gamma-TiAl in P4/mmm, tetragonal, Ti 2p level, reference: titanium, in space group 194 by r2SCAN meta-GGA -> XPS binding energy referenced to E_F 453.27 eV, core-level ΔE_b -0.53 eV, initial-state contribution to the binding energy shift -0.36 eV, core-hole screening contribution to the binding energy shift -0.17 eV
L21 Co2TiSi, Co 2p level, reference: CoTe2, in space group 164 by r2SCAN meta-GGA -> XPS binding energy referenced to E_F 778.72 eV, core-level ΔE_b 0.66 eV, initial-state contribution to the binding energy shift 0.60 eV, core-hole screening contribution to the binding energy shift 0.06 eV